First-principles data

When Ge_Si in A15 Nb3Si (space group Pm-3n) (substituted fraction x = 1/8) is calculated with r²SCAN+SOC, the density of electronic states g(E) within roughly 0.4 eV on either side of the Fermi level is 1.013 states/eV per atom. We ran AM05 on rhombohedral Y8SiBi3Te4 (space group R-3m) and found that its density of electronic states g(E) within roughly 0.4 eV on either side of the Fermi level is 0.373 states/eV per atom. When As_In in cubic indium monotelluride (space group Fm-3m) (substituted fraction x = 1/27) is calculated with r²SCAN+SOC, the density of electronic states g(E) within roughly 0.4 eV on either side of the Fermi level is 0.455 states/eV per atom. When neutral Ni_Ru in orthorhombic RuNiCu2Al4 (space group Amm2) (simulation box of 32 atoms) is calculated with HISS, the density of electronic states g(E) within roughly 0.4 eV on either side of the Fermi level is 0.235 states/eV per atom.